Computed values

Crystal  Symmetry  Case  Functional  Remark  Result
MoSn₂  I4/mcm, no. 140  Ge atom occupying a Sn lattice site (Ge_{Sn}), 1 in 16  AM05  doubtful: it includes the strain energy of another functional's geometry  substitutional energy 0.16 eV
MgCd₂Te₃  P3m1, no. 156  Se atom occupying a Te lattice site (Se_{Te}) (site 3 of 6), 1 in 18  hybrid DFT (HSE06)  -  calculated largest spacing between adjacent energy levels near the Fermi level 1.847 eV; calculated E_gap (HOMO-LUMO) 1.847 eV
TiMoS₃Te  P3m1, no. 156  -  rev-vdW-DF2  -  density of states within about 0.4 eV of the Fermi energy 0.441 states/eV per atom
copper zinc tin selenide (Cu₂ZnSnSe₄)  I-42m, no. 121  Si atom occupying a Se lattice site (Si_{Se}), 1 in 16  DFT (r2SCAN)  -  substitutional energy 2.43 eV